Simulation summary

Crystal & Space group & System & Method & Result \\
\hline
CuZnO2 & C2/m, monoclinic & - & r2SCAN meta-GGA & spin-spiral stabilization energy relative to the most stable collinear configuration 0.7 meV per magnetic atom; turn angle per unit length of the magnetic spiral 297 ° per nm; spin-spiral period 12 Å; spin-spiral turn angle between the closest neighbors that turn, measured from collinear alignment 85 degrees \\
Li2Mn2GaTe5 & Cc & - & r2SCAN meta-GGA & net magnetic moment μ 0.90 μB/atom \\
YZrSbO6 & P2_1/c, monoclinic & without spin polarization & r2SCAN meta-GGA & E_f -2.96 eV per atom \\
Lu2Ge2O7 & P41212 & (101) surface & r2SCAN meta-GGA & surface energy γ 1.40 J m-2 \\
BaInAlSi & P2_1/c, monoclinic & - & r2SCAN meta-GGA & calculated energy gap 0.00 eV \\
Sc16NiGa6Al9 & Fm-3m, cubic & - & r2SCAN meta-GGA & E_f -0.51 eV per atom \\
Fe5CoGaGe & P4/mmm, tetragonal & - & r2SCAN meta-GGA & E_f -0.10 eV per atom \\
BaMnTaN3 & Fddd, orthorhombic & - & r2SCAN meta-GGA & density ρ 7.82 g/cm3; energy above the convex hull of competing phases 5 meV atom⁻¹; E_coh per atom 5.70 eV per atom \\